{"formula": "Th diffusion along the Ir(111)/N-terminated WC-type TaN(0001) coincidence interface", "case": "16:13 surface unit cells, twist angle 13.9°, in-plane strain in TaN of 2.7% and 2.7%", "xc": "PBEsol", "remark": "the same calculation in r2SCAN missed its lab check; an idealized interface", "energy penalty for substitutional occupancy by Th relative to its most stable state there [eV]": 0.39, "energy of the Th–vacancy complex on Ir sites above the most stable Th configuration there [eV]": 0.00, "relative energy of the Th interstitial or interstitialcy, referenced to the most stable Th state there [eV]": 0.65}
{"formula": "manganese at the coincidence-lattice interface of molybdenum (110) with the (0001) face of β-phase Si3N4", "case": "1 solute per 1.05 nm², 15:2 surface unit cell match, twist angle 19.5°, Si3N4 strain 3.6% and 1.5%", "xc": "r2SCAN", "remark": "not checked against measurements; an idealized interface, with no sites tried inside the Si3N4; the fracture surfaces are metastable; the parted face has a broken bond, near which the guest sits; includes a transfer of charge that parted faces wouldn't have", "free-surface segregation energy of a solute from a substitutional site in bulk Mo to the Si3N4 fracture surface (negative if bound) [eV]": -2.71}
{"formula": "amorphous In-Ga-Zn oxide (In:Ga:Zn = 2:3:1)", "case": "Zn atom (bonded to 4 O; to 5 O without the defect; 2.26 Å from the defect) at an O vacancy (charge +2; the missing O was bonded to 2 In and 2 Zn; nearest metals In at 1.8 Å, Zn at 2.0 Å, Zn at 2.3 Å, In at 3.0 Å and Ga at 3.3 Å)", "xc": "r2SCAN", "remark": "not checked against measurements; a learned potential made the glass; without the cell's charged background, about 0.2 eV higher per unit of positive charge; with the core hole its sign may differ", "initial-state contribution to the Zn 1s binding energy shift from the average over Zn atoms in the defect-free film [eV]": 0.44, "initial-state contribution to the Zn 1s binding energy shift, referenced to the same atom with no defect present [eV]": 0.25}
{"formula": "gaseous InCl2(hmds)", "case": "name: (bis(trimethylsilyl)amido)dichloroindium", "xc": "G0W0@ωB97X-D3(BJ)//ωB97X-D3(BJ)", "negative of the energy of occupied level 1 relative to vacuum, counted from the highest, degenerate levels grouped [eV]": 9.3}
{"formula": "amorphous In-Zn oxide (In:Zn = 1:3)", "case": "O atom (bonded to 1 In and 3 Zn at 2.01 to 2.13 Å), defect-free, quenched sample 5", "xc": "LAK on r2SCAN geometries", "remark": "such values missed their lab check; a learned potential made the glass; the sign means little, as η is near 1", "electric quadrupole coupling constant C_Q of the O-17 nucleus [MHz]": 1.25}
{"formula": "gaseous FeH(CO)4", "case": "name: tetracarbonylhydridoiron", "xc": "binary-encounter-Bethe (BEB) theory on G0W0 levels//ωB97X-D3(BJ)", "remark": "not checked against measurements", "Maxwellian EII rate coefficient at kT_e = 2 eV [m³/s]": 3.5e-16, "Maxwellian EII rate coefficient at kT_e = 3 eV [m³/s]": 2.5e-15, "Maxwellian EII rate coefficient at kT_e = 5 eV [m³/s]": 1.6e-14, "Maxwellian EII rate coefficient at kT_e = 10 eV [m³/s]": 9e-14}
{"formula": "a bilayer of PtSSe (Se-Pt-S from the bottom) on SnS2 in AbC BaC stacking", "case": "sites lettered from the bottom, anions in capitals, strained to a common lattice", "xc": "LDA", "remark": "not checked against measurements", "E − E(AbC AcB) [meV per unit cell]": 17.80, "vertical distance between the nearest atomic planes of adjacent layers [angstrom]": 2.844, "electrostatic potential of the top vacuum region relative to the bottom one [mV]": -851.5, "in-plane rigid-layer mode frequency [1/cm]": 17.9, "interlayer breathing mode of rigid layers [1/cm]": 27.7}
{"formula": "gaseous Mg(SiMe3)Cl", "case": "name: chloro(trimethylsilyl)magnesium", "xc": "binary-encounter-Bethe (BEB) theory on Hartree-Fock orbitals with an ωB97M-V threshold", "remark": "not checked against measurements", "total electron-impact ionization cross section at 10 eV [Å²]": 0.385, "total electron-impact ionization cross section at 12 eV [Å²]": 1.06, "total electron-impact ionization cross section at 15 eV [Å²]": 3.25, "total electron-impact ionization cross section at 20 eV [Å²]": 7.80, "total electron-impact ionization cross section at 30 eV [Å²]": 13.6, "total electron-impact ionization cross section at 50 eV [Å²]": 17.7}
{"formula": "transition state of the gas-phase ligand exchange Nb(N(CH3)2)5 + BH3 → NbH(N(CH3)2)4 + BH2N(CH3)2", "case": "step 2 of the 2-step singlet mechanism", "xc": "ωB97X-D3(BJ)", "distance between the B and N atoms that become bonded in the reaction [angstrom]": 1.43, "boron-nitrogen bond order from Mayer analysis for the bond that the reaction forms": 1.24}
{"formula": "clean, dimerized Si0.5Ge0.5(100) with p(2x2) dimer buckling", "case": "C atom (in C2H5; bonded to 3 H and C) of reacted ZnEt2 (split into C2H5Zn (on Ge) and C2H5 (on Si)), surface concentration Γ = 0.82 nm⁻²", "xc": "PBEsol ΔSCF on r2SCAN+rVV10 geometries", "remark": "not checked against measurements; one random arrangement of the alloy; other products may be lower", "ΔEB(C 1s) versus C bonded to 3 H and C in ZnEt2 vapour [eV]": -1.06}
{"formula": "Ge(110) surface with each topmost Ge atom bonded to one H atom", "case": "etch step (*Ge)(*GeH)2GeCl + HCl(g) → (*GeH)2GeCl2 + *GeH (HCl breaking the Ge-Ge back bond), supercell cross-section 1.36 nm²", "xc": "r2SCAN+rVV10", "Ge-Cl distance at the transition state (a bond that the reaction forms) [Å]": 2.64, "Ge-H distance at the transition state (a bond that the reaction forms) [Å]": 2.23, "scissile Cl–H bond length in the transition structure [angstrom]": 1.34, "TS bond distance of the Ge–Ge bond cleaved in the reaction [angstrom]": 3.15}
{"formula": "O*-assisted removal of acac from adsorbed Ir(acac) on Ir(100), leaving Ir* and adsorbed CH3C(O)2CHC(CH3)O", "case": "acac: acetylacetonate", "xc": "harmonic transition-state theory on r2SCAN+rVV10//rev-vdW-DF2", "remark": "the same calculation in rev-vdW-DF2 missed its lab check on barriers", "log₁₀(k1/s⁻¹), forward step, per site with θ = 1 for each adsorbed reactant, T = 200 °C": -4.7, "log₁₀(k1/s⁻¹), forward step, per site with θ = 1 for each adsorbed reactant, T = 300 °C": -1.5, "log₁₀(k1/s⁻¹), forward step, per site with θ = 1 for each adsorbed reactant, T = 400 °C": 0.7, "log10 of the backward rate constant in site⁻¹ s⁻¹ at 300 °C and unit coverages": 3.8}
{"formula": "beta-Si3N4", "case": "Hf on the Si site paired with O in an interstitial position (Hf_Si–O_i), overall spin moment 1 μB when the defect charge is -1, 0 μB when it is -2, metastable arrangement when it is -2", "xc": "r2SCAN + one-dimensional multiphonon theory with HSE06 coupling", "remark": "one charge is never the lowest (negative U); such values missed their lab check badly, and real capture can be far faster", "direct NMP electron capture cross section, 300 K, charge state -1 [cm²]": 3.2e-23}
{"formula": "amorphous 3:1:1 indium-gallium-zinc oxide", "case": "In atom (bonded to 5 O at 2.09 to 2.20 Å), sample 6, generated by quenching, no defect introduced", "xc": "r2SCAN with semicore states", "remark": "such values missed their lab check, which had only other elements; a learned potential made the glass", "¹¹⁵In quadrupolar coupling constant C_Q [MHz]": 342}
{"formula": "product complex of the gas-phase protolysis Ta((CH3)3CN)(N(CH3)2)3 + H2O2 → Ta((CH3)3CN)(N(CH3)2)2(OOH) + HN(CH3)2", "case": "calculated as a singlet", "xc": "ωB97X-D3(BJ)", "r(Ta–N) of the scissile bond [angstrom]": 2.38, "Mayer bond order of the reaction's scissile Ta–N bond": 0.34, "r(H–O) of the scissile bond [angstrom]": 2.66, "Mayer bond order of the reaction's scissile H–O bond": 0.00, "distance between the Ta and O atoms that become bonded in the reaction [angstrom]": 2.03, "tantalum-oxygen bond order from Mayer analysis for the bond that the reaction forms": 1.09}
{"formula": "luzonite-type Ga0.75Al0.25As", "case": "F in an interstitial position (F_i), ordered alloy", "xc": "HSE06", "remark": "a lower state may be missing; this method missed its lab check", "highest thermodynamically stable charge state [e]": 1, "lowest stable defect charge state [e]": -1}
{"formula": "w-AlN", "case": "As in an interstitial position (As_i), neutral defect, S = 1/2, concentration 1 × 10²⁰ cm⁻³, directionally averaged", "xc": "PBEsol (partly with r2SCAN force constants) + T-matrix and Boltzmann transport", "remark": "the same calculation in r2SCAN missed its lab check; leaves out scattering by the defect's spin or reorientation", "lattice thermal conductivity reduction at room temperature [%]": 72, "defect-induced thermal resistivity at room temperature [m K/kW]": 8.1}
{"formula": "4H-SiC", "sg": "P6_3mc, No. 186", "case": "antisite C on the Si sublattice paired with a vacancy on the Si sublattice (CSi–VSi), at two h-type Si lattice sites, spin moment 1 μB in the +1 charge state and 0 μB in the 0 charge state", "xc": "r2SCAN", "remark": "the same atoms are lower as another defect; may be a broken-symmetry spin state; the spin is unsure", "generalised configuration coordinate offset ΔQ between the +1 and 0 charge states [amu^½ Å]": 0.96, "maximum atomic displacement between charge states +1 and 0 [angstrom]": 0.15}
{"formula": "bare (100) face of TiN", "case": "N atom (in C12H29N3Ta; bonded to 2 C and Ta) of the adsorbed product of the step Ta(NtBu)(NEt2)3 → Ta(NtBu)(NEt2)2* + NEt2*, surface concentration Γ = 0.86 nm⁻²", "xc": "PBEsol ΔSCF on r2SCAN+rVV10 geometries", "remark": "its lab check passed, but had no case like this; the product may have lower forms; the hole is probably overscreened in this small cell", "EB(N 1s) (EF = 0, calibrated to one experimental line) [eV]": 399.23, "ΔBE(N 1s) vs. the substrate peak [eV]": 1.79}
{"formula": "Ga2O3 with an amorphous structure", "case": "Ga atom (bonded to 5 O; to 6 O without the defect; 3.03 Å from the defect) at interstitial H (charge -1; as a hydroxyl; nearest metals Ga at 2.4 Å, Ga at 2.5 Å, Ga at 2.6 Å, Ga at 2.6 Å and Ga at 2.9 Å)", "xc": "HSE06 on r2SCAN geometries", "remark": "such values missed their lab check; a learned potential made the glass; metals trap two of the electrons; includes a lasting rearrangement of the glass", "C_Q (e²qQ/h) of ⁷¹Ga [MHz]": 21.4}
{"formula": "bare (111)-oriented platinum surface", "case": "ordered monolayer of the phosphonic acid C18H39O3P (R-PO(OH)2 → RPO3* + H2, R = octadecyl), molecular coverage 4.28 nm⁻², 2 per periodic cell", "xc": "optB88-vdW on rev-vdW-DF2 geometries", "remark": "not checked against measurements", "SAM formation energy per molecule vs the unfunctionalized surface and gas-phase precursor (negative if exothermic) [eV]": -1.99}
{"formula": "amorphous In-Ga oxide (In:Ga = 1:5)", "case": "O atom (bonded to 1 In and 2 Ga; 2.96 Å from the defect) at interstitial H (charge -1; as a hydroxyl; nearest metals Ga at 2.2 Å, Ga at 2.3 Å, In at 2.7 Å, Ga at 3.3 Å and Ga at 3.6 Å)", "xc": "LAK on r2SCAN geometries", "remark": "such values missed their lab check; a learned potential made the glass; the structure isn't a minimum in HSE06; it may ionize in a larger cell; metals trap two of the electrons, and in HSE06 such forms are almost never as stable as charge +1", "electric quadrupole coupling constant C_Q of the O-17 nucleus [MHz]": 5.17}
{"formula": "cubic Y2O3", "sg": "Ia-3", "case": "N on O's site, charge +4, C1 symmetry, local vibrational mode: the 2nd highest of 3, an asymmetric O-N-O stretch", "xc": "r2SCAN", "proportion of the vibrational mode's kinetic energy localised on the nitrogen of the defect": 0.62, "fractional contribution to the kinetic energy of the mode from one oxygen atom located 1.37 Å from the defect nitrogen": 0.21, "fractional contribution to the kinetic energy of the mode from one oxygen atom located 1.36 Å from the defect nitrogen": 0.15, "tilt of the defect N atom's oscillation direction away from ⟨110⟩ [degrees]": 4}
{"formula": "sinoite (Si2N2O)", "case": "Mn on the Si site (MnSi), charge -2, spin 5/2, about C1 symmetry, nucleus: Si with 3 N at 1.64 to 1.75 Å and 1 O at 1.65 Å, 3.01 Å from the atom with the most spin, mean of 2 alike", "xc": "PBEsol on HSE06 geometries", "remark": "the isotropic part lacks core polarization", "²⁹Si isotropic hyperfine coupling constant [MHz]": -3.83, "b(²⁹Si) (A∥ = a + 2b) [MHz]": -0.47}